Simulation summary

Within r²SCAN+rVV10, a ferroelectric Pca2_1 ZrO$_2$(001) film sandwiched between Ti-terminated TiN(111) electrodes under short-circuit conditions (8 cation planes thick, rock-salt TiN strained to fit the film, abrupt single-domain model, polarization counted from cubic fluorite, with 1/2 N added for each outermost cation at its top interface, polarized away from the top interface, at the interface that the polarization points toward) (remark: not checked against measurements; the film reconstructed here) is found to have a distance along the interface normal from the film's last cations to the 1st electrode layer of 2.60 Å, a rumpling of the electrode's first atomic plane of 0.28 Å, a QTAIM charge per unit area on the closer half of the electrode of 5.69 e/nm², an average Bader charge of the film's outermost O atoms of -1.42 e and a height of the film's outermost O atom relative to its last cation plane of 1.52 Å. Within r²SCAN+rVV10, a shorted capacitor of wurtzite AlN (0001) between Ti-ended TiN(111) electrodes (8 cation planes thick, rock-salt TiN strained to fit the film, abrupt single-domain model, with 1/3 N removed for each outermost cation at its top interface, polarized away from the top interface, at the interface that the polarization points toward) (remark: not checked against measurements; the film reconstructed here) is found to have a distance along the interface normal from the film's last cations to the 1st electrode layer of 2.27 Å, a rumpling of the electrode's first atomic plane of 0.00 Å, a QTAIM charge per unit area on the closer half of the electrode of 4.69 e/nm², an average Bader charge of the film's outermost N atoms of -2.41 e and a height of the film's outermost N atom relative to its last cation plane of -0.64 Å. Within r²SCAN+rVV10, a short-circuited metal-ferroelectric-metal capacitor of P4mm PbTiO$_3$(001) with RuO$_2$-terminated SrRuO$_3$(001) as the metal (17 cation planes thick, ending in PbO, cubic perovskite SrRuO3 strained to fit the film, abrupt single-domain model, with La in place of all the outermost cations at its top interface, polarized away from the top interface, at the interface that the polarization points toward) (remark: not checked against measurements) is found to have a distance along the interface normal from the film's last cations to the 1st electrode layer of 1.67 Å, a rumpling of the electrode's first atomic plane of 0.14 Å, a QTAIM charge per unit area on the closer half of the electrode of -3.32 e/nm², an average Bader charge of the film's outermost O atoms of -1.16 e and a height of the film's outermost O atom relative to its last cation plane of -0.37 Å. a KNbO$_3$(001) thin-film capacitor (polar tetragonal P4mm phase) with Ir-terminated IrAl(001) electrodes at zero bias (short circuit) (16 cation planes thick, ending in NbO2 below and KO above, CsCl-type IrAl strained to fit the film, abrupt single-domain model, polarized toward the top interface, reached by spontaneous reversal from the opposite polarity, at the interface that the polarization points toward) was studied in r²SCAN+rVV10 (remark: not checked against measurements; the electrode is strained by up to 6.1%), where its distance along the interface normal from the film's last cations to the 1st electrode layer equals 2.56 Å, its rumpling of the electrode's first atomic plane equals 0.22 Å, its QTAIM charge per unit area on the closer half of the electrode equals 0.25 e/nm², its average Bader charge of the film's outermost O atoms equals -1.12 e and its height of the film's outermost O atom relative to its last cation plane equals 0.26 Å.